Computed values

| Compound | Case | Functional | Result |
|---|---|---|---|
| the intermediate in the aqueous cleavage of the In-O bond of InF2(H2O)-OIn(OH)2(H2O) (a cluster model of In2O3) by H3PO4 | 3 further explicit waters, etchant at 1 mol/L, a path on which the metal first binds the new group; at this point: with the bond whole and a new group other than water on the metal | ωB97M-V/SMD//B3LYP-D4 | bond order (Wiberg) of the In–O linkage to the departing fragment 0.36; charge of the central In in Knizia's intrinsic atomic orbital scheme 1.62 e; IAO atomic charge on the departing O atom -0.89 e |
| second transition state in the aqueous cleavage of the In-O bond of In(OH)2(H2O)-OSn(OH)3 (a cluster model of an oxide of In, Ga, Zn or Sn, such as IGZO or ITO) by HF with H3O⁺ | 3 further explicit waters, etchant at 1 mol/L, its parts already together, a path on which the metal first binds the new group; at this point: In-O breaks | ωB97M-V/SMD//B3LYP-D4 | bond order (Wiberg) of the In–O linkage to the departing fragment 0.11 |